{"compound": "(001)-oriented MgZrCu2Sn2 surface", "space_group": "#115", "method": "PET-MAD, on structures that it relaxed and DFT didn't", "remark": "on the first side of (001), nearest to Cu and Sn", "energy of H2's fragments side by side by a learned potential, which relaxed the structures [eV]": -0.71}
{"compound": "(0001)-oriented Ti2InN MAX phase surface", "method": "PET-MAD", "energy of H2's fragments side by side by a learned potential, which relaxed the structures [eV]": -3.00}